First-principles data

When the reaction Ru(chd)(CO)3 → Ru(chd)(CO)2* + CO* (Ru(chd)(CO)3 = tricarbonyl(1,3-cyclohexadiene)ruthenium) at a full inhibitor layer of butanethiol (bound by BuSH → C4H9S* + ½ H2; 6.1 per nm²), less one molecule per cell, on bare Cu(111) (1.48 nm² cell) is calculated with r2SCAN+rVV10, the transition-state Bader charge of the reacting Cu atom is 0.13 e, the transition-state Bader charge of the reacting Ru atom is 0.66 e and the transition-state Bader charge of the reacting C atom is 0.67 e.